First-principles data

DFT (r2SCAN) predicts that a (100)-oriented P3 Rh1 Si3 surface (P2₁, no. 4) (outermost layer a half-occupied layer of Si, subsurface P, P, Si and Si) has a work function φ of 4.98 eV.
DFT (r2SCAN) predicts that the (10-11) surface of Ti2SnC MAX phase (P63/mmc) (ending in Ti over C) has a work function φ of 3.29 eV.
DFT (r2SCAN) gives a (001)-oriented Ca5 Pt2 surface (C2/c, no. 15) (outermost layer Ca, subsurface CaPt) a work function φ of 2.79 eV.
DFT (r2SCAN) gives a (110)-oriented Ca1 Ni1 Pt1 surface (Imma, no. 74) (outermost layer Ca, subsurface NiPt) a work function φ of 2.61 eV.
DFT (r2SCAN) gives a (001)-oriented Cr2 Zr1 surface (Cmcm, no. 63) (outermost layer Zr, subsurface Cr) a work function φ of 3.90 eV.
DFT (r2SCAN) predicts that the (10-10) surface of Pt2Al3 (P-3m1) (ending in Al over PtAl) has a work function φ of 3.91 eV.
DFT (r2SCAN) predicts that a (001)-oriented O6 Sr2 Ta1 Zr1 surface (C2/m, no. 12) (outermost layer a half-occupied layer of Zr, subsurface O) has a work function φ of 2.35 eV.
DFT (r2SCAN) gives the (001) face of kravtsovite (PdAg₂S) (outermost layer Pd, subsurface Ag₂S) a work function φ of 4.15 eV.
DFT (r2SCAN) gives a (105)-oriented Ag1 La5 Zn4 surface (P4/mmm, no. 123) (outermost layer Ag1 La5 Zn4, subsurface Ag1 La5 Zn4) a work function φ of 3.11 eV.
DFT (r2SCAN) predicts that a (011)-oriented Au2 V1 surface (Immm, no. 71) (outermost layer Au, subsurface Au) has a work function φ of 4.44 eV.
DFT (r2SCAN) predicts that the (111) surface of CaRu2Al10 (Cmcm) (ending in Ca0.5Al (out of CaAl) over Al) has a work function φ of 3.92 eV.
DFT (r2SCAN) gives a (110)-oriented Li23 Sr6 surface (Fm3̄m, no. 225) (outermost layer 2 Li, subsurface 2 Sr) a work function φ of 2.87 eV.
DFT (r2SCAN) predicts that a (101)-oriented Ge2 Ni2 Yb1 surface (I4/mmm, no. 139) (outermost layer a half-occupied layer of Yb, subsurface Ni) has a work function φ of 3.41 eV.
r2SCAN+rVV10 predicts that the (101) surface of CuGaGeTe4 (I-4) (ending in Te over Cu) has a work function φ of 5.22 eV.
DFT (r2SCAN) gives a (101)-oriented Ge3 Ir1 La1 surface (I4mm, no. 107) (outermost layer Ge, subsurface Ge and Ir) a work function φ of 4.71 eV.
DFT (r2SCAN) gives a (010)-oriented Er3 Fe1 Si3 surface (C2/m, no. 12) (outermost layer Er3 Fe1 Si3, subsurface Er3 Fe1 Si3) a work function φ of 3.77 eV.